{"formula": "BaTi₂Nb₂O₆", "sg": "Cmmm, No. 65", "case": "F at the O position (6-fold site), substituted fraction x = 1/18", "xc": "DFT-PBEsol", "substitution energy E_sub [eV]": -0.25}
{"formula": "stannite-type copper zinc tin sulphide", "case": "Be at the Zn position, substituted fraction x = 1/4", "xc": "DFT-r2SCAN", "substitution energy E_sub [eV]": -0.20}
{"formula": "HfZrAg", "sg": "P4/nmm", "case": "Au substituting for Ag, 1 in 8", "xc": "DFT-HSE06", "remark": "doubtful: it includes the strain energy of another functional's geometry", "substitution energy E_sub [eV]": -0.72}
{"formula": "Bi₂Si₃O₉", "sg": "P6₃/m, No. 176", "case": "Na at the Bi position, substituted fraction x = 1/4", "xc": "DFT-HSE06", "remark": "doubtful: it includes the strain energy of another functional's geometry", "substitution energy E_sub [eV]": 2.49}
{"formula": "In₄N₃As", "sg": "Pmm2, No. 25", "case": "Si at the In position (next to 2 N), substituted fraction x = 1/16", "xc": "DFT-r2SCAN", "substitution energy E_sub [eV]": -0.60}
{"formula": "triclinic CaGe₂O₅", "case": "Re at the Ge position (site 1 of 3), substituted fraction x = 1/8", "xc": "PET-OMat-S (machine-learned potential)", "substitution energy E_sub [eV]": 1.59}
{"formula": "In₃Ga₃Al₂As₈", "sg": "Cm, No. 8", "case": "Si at the Al position (site 1 of 2), substituted fraction x = 1/6", "xc": "MS1", "remark": "doubtful: it includes the strain energy of another functional's geometry", "substitution energy E_sub [eV]": 2.09}
{"formula": "Bi2Te3-type indium sesquitelluride", "case": "Sc at the In position, substituted fraction x = 1/14", "xc": "rVV10", "substitution energy E_sub [eV]": -1.99}
{"formula": "Hf₄Ti₄C₅", "sg": "R3m, No. 160", "case": "Cl at the C position (site 3 of 3), substituted fraction x = 1/10", "xc": "DFT-r2SCAN", "substitution energy E_sub [eV]": 0.51}
{"formula": "zinc-blende CdSe", "sg": "F-43m", "case": "Sn substituting for Cd, 1 in 16", "xc": "DFT-HSE06", "substitution energy E_sub [eV]": 1.56}
{"formula": "La₈AsTe₄S₃", "sg": "R3̄m, No. 166", "case": "Br at the S position, substituted fraction x = 1/6", "xc": "DFT-HSE06", "substitution energy E_sub [eV]": 1.85}
{"formula": "Ba₃Sc₂ZrO₉", "sg": "P3̄m1, No. 164", "case": "Y at the Sc position, substituted fraction x = 1/4", "xc": "DFT-r2SCAN", "substitution energy E_sub [eV]": 0.62}
{"formula": "Cu₂CdGeTe₄", "sg": "I4̄2m, No. 121", "case": "Se at the Cd position, substituted fraction x = 1/4", "xc": "PET-MAD-S 1.6 (machine-learned potential)", "substitution energy E_sub [eV]": 2.15}
{"formula": "ordered inverse spinel dizinc titanate", "case": "Co at the Zn position (6-fold site), substituted fraction x = 1/8", "xc": "DFT-r2SCAN", "substitution energy E_sub [eV]": 0.80}
{"formula": "PdSe₆Br₂", "sg": "P1̄, No. 2", "case": "S at the Br position, substituted fraction x = 1/6", "xc": "rVV10", "substitution energy E_sub [eV]": 1.00}
{"formula": "Ti₁₀Sn₇", "sg": "P3̄1m, No. 162", "case": "Sc at the Ti position (14-fold site), substituted fraction x = 1/20", "xc": "TM", "remark": "doubtful: it includes the strain energy of another functional's geometry", "substitution energy E_sub [eV]": 0.03}
{"formula": "In₂Al₂AsSb₃", "sg": "Cm, No. 8", "case": "P at the As position (next to 3 Al and 1 In), substituted fraction x = 1/6", "xc": "DFT-PBEsol", "substitution energy E_sub [eV]": 0.10}
{"formula": "ZrTi₂PdO", "sg": "I4/mcm, No. 140", "case": "C at the O position, substituted fraction x = 1/6", "xc": "MACE-MPA-0 (machine-learned potential)", "substitution energy E_sub [eV]": 3.80}
{"formula": "YNi₂Zn₃", "sg": "P6/mmm, No. 191", "case": "Sr at the Y position, substituted fraction x = 1/6", "xc": "DFT-r2SCAN", "substitution energy E_sub [eV]": 1.30}
{"formula": "BeSnPAs", "sg": "I2₁2₁2₁, No. 24", "case": "Nb at the Sn position, substituted fraction x = 1/8", "xc": "SevenNet-0 (machine-learned potential)", "substitution energy E_sub [eV]": 0.38}
{"formula": "Ca₄PdO₆", "sg": "R3̄c, No. 167", "case": "K at the Ca position (6-fold site), substituted fraction x = 1/16", "xc": "r2SCAN+D3(BJ)", "substitution energy E_sub [eV]": 5.43}
{"formula": "laitakarite (Bi4Se3)", "sg": "R-3m", "case": "Cl substituting for Se (3-fold site), 1 in 12", "xc": "r2SCAN+D3(BJ)-ATM+SOC", "substitution energy E_sub [eV]": -0.46}
{"formula": "Sr2CuO3", "sg": "Immm", "case": "Ag substituting for Sr, 1 in 10", "xc": "r2SCAN+SOC", "remark": "doubtful: it includes the strain energy of another functional's geometry", "substitution energy E_sub [eV]": 5.65}
{"formula": "Ru₂NiAg", "sg": "Cmmm, No. 65", "case": "Cu at the Ag position, substituted fraction x = 1/9", "xc": "DFT-HSE06", "substitution energy E_sub [eV]": -1.17}
{"formula": "Cu₂ZnSiSe₄ (copper zinc silicon selenide)", "sg": "Pmn2₁, No. 31", "case": "Ga at the Zn position, substituted fraction x = 1/4", "xc": "BEEF-vdW", "remark": "doubtful: it includes the strain energy of another functional's geometry", "substitution energy E_sub [eV]": 1.04}
{"formula": "Mg2Hg4Se3Te3", "sg": "P1", "case": "Cd substituting for Hg (site 3 of 4), 1 in 12", "xc": "BEEF-vdW", "remark": "doubtful: it includes the strain energy of another functional's geometry", "substitution energy E_sub [eV]": -0.95}
{"formula": "Pt₃Al", "sg": "Pm3̄m, No. 221", "case": "Sn at the Al position, substituted fraction x = 1/8", "xc": "rev-vdW-DF2", "remark": "doubtful: it includes the strain energy of another functional's geometry", "substitution energy E_sub [eV]": 1.91}
{"formula": "KTaN₂", "sg": "I4̄2d, No. 122", "case": "C at the N position, substituted fraction x = 1/16", "xc": "DFT-PBEsol", "substitution energy E_sub [eV]": 4.13}
{"formula": "CuAu-ordered copper indium disulfide", "case": "Al at the In position, substituted fraction x = 1/8", "xc": "r2SCAN+D3(BJ)", "substitution energy E_sub [eV]": -1.23}
{"formula": "Ag₂HgGeSe₃Te", "sg": "Cm, No. 8", "case": "Cd at the Ag position, substituted fraction x = 1/8", "xc": "DFT-HSE06", "remark": "doubtful: it includes the strain energy of another functional's geometry", "substitution energy E_sub [eV]": -0.41}
{"formula": "K₃YCl₆", "sg": "R3̄, No. 148", "case": "I at the Cl position, substituted fraction x = 1/18", "xc": "DFT-r2SCAN", "substitution energy E_sub [eV]": 1.05}
{"formula": "InAlAs2", "sg": "Amm2", "case": "Si substituting for As (next to 1 As), 1 in 18", "xc": "DFT-HSE06", "substitution energy E_sub [eV]": 0.35}